* SiClI₃ adsorbed on Si-terminated MnP-type RhSi(011) (axes b < a < c): rev-vdW-DF2 (remark: some starts fell apart, so it may be short-lived) minimum adsorbate–surface I–Rh distance 2.92 Å, r(Cl–Si) within the adsorbate 2.07 Å, max. Si-I bond length (adsorbate) 2.53 Å